## LiInO2 (space group I41/amd), -2% uniaxial strain along [001]
PBEsol results
energy relative to the unstrained cell: 0.862 meV/atom
uniaxial stress, positive in tension: -1.296 GPa

## orthorhombic MoW (space group Cmmm, No. 65), +0.8% uniaxial strain along [001]
PBE results
density of states within about 0.2 eV of the Fermi level: 0.550 states/eV per atom
mean Fermi velocity: 7.608 10⁵ m/s
energy relative to the unstrained cell: 1.050 meV/atom
uniaxial stress, positive in tension: 2.536 GPa